Simulation summary

* In4AlAs2Sb3 in Cm: PET-MAD-S 1.6 (machine-learned potential) bulk elastic modulus 49 GPa
* (10-10)-oriented wurtzite MgTe surface, film 4.0 angstroms in thickness: LAK electron affinity χ 2.64 eV
* BaNbMnAs2 in I-4m2: PET-OMat-S (machine-learned potential) lowest zone-center optical phonon frequency (negative if imaginary) 81.97 cm^-1
* In2SeS in P-3m1, sheet, 3 layers: vdW-DF-cx (remark: doubtful) electron affinity χ 5.05 eV
* (010)-oriented BaAu2PbO4 surface in C2/m, film 7.6 angstroms in thickness: r2SCAN (remark: doubtful: it includes the strain energy of another functional's geometry) surface energy per unit area 0.40 J m⁻²
* ferroelectric LiTaO3 in R3c, (11-20) surface, 10.3 Å film: PBEsol E_vac − E_VBM 6.80 eV
* wurtzite ZnS in P63mc, (11-20) surface, 5.8 Å film: PBEsol E_vac − E_VBM 6.31 eV [experiment: ZnS (phase not stated): ionisation energy = 7.5 eV (photothreshold)]
* Si7C in Cm: PBEsol electronic DOS in a window of about ±0.4 eV centered on the Fermi energy 0.104 states/eV per atom, mixing energy relative to Si and C in the C2/m structure 145.8 meV/atom